DFT results

Q: What does TASK on r2SCAN+rVV10 geometries give for a tetragonal P4mm BaTiO$_3$(001) ferroelectric capacitor with Pt(001) electrodes under short-circuit boundary conditions (17 cation planes thick, ending in TiO2, fcc Pt strained to fit the film, abrupt single-domain model, with Nb in place of all the outermost cations at its top interface, polarized toward the top interface, reached by spontaneous reversal from the opposite polarity) (remark: not checked against measurements)?
A: The through-thickness electric field in the film (positive along P, negative against it) is 0.9 MV/cm.

Task: estimate the PBEsol on r2SCAN+rVV10 geometries result for an MFM capacitor at V = 0 (film: Pca21 Hf$_{0.5}$Zr$_{0.5}$O$_2$ (001), both electrodes: Mo (110)) (8 cation planes thick, ordered alloy, bcc Mo strained to fit the film, abrupt single-domain model, polarization counted from cubic fluorite, with 1/2 H added for each outermost cation at its top interface, polarized toward the top interface) (remark: not checked against measurements).
Answer: through-thickness electric field in the film (positive along P, negative against it) 1.7 MV/cm

Q: What does r2SCAN+rVV10 give for an MFM capacitor at V = 0 (film: Pca21 Hf$_{0.5}$Zr$_{0.5}$O$_2$ (111), both electrodes: Ru (0001)) (6 cation planes thick, ordered alloy, hcp Ru strained to fit the film, abrupt single-domain model, polarization counted from cubic fluorite, with Ta in place of the metal of the electrode's first plane at its top interface, polarized toward the top interface) (remark: not checked against measurements; the film became distorted at an interface)?
A: The through-thickness electric field in the film (positive along P, negative against it) is -3.7 MV/cm.

Task: estimate the PBEsol on r2SCAN+rVV10 geometries result for a short-circuited CoSi$_2$(110)/Hf$_{0.5}$Zr$_{0.5}$O$_2$(001)/CoSi$_2$(110) capacitor with a ferroelectric Pca2_1 film (8 cation planes thick, ordered alloy, fluorite-type CoSi2 strained to fit the film, abrupt single-domain model, polarization counted from cubic fluorite) (remark: not checked against measurements).
Answer: through-thickness electric field in the film (positive along P, negative against it) 2.3 MV/cm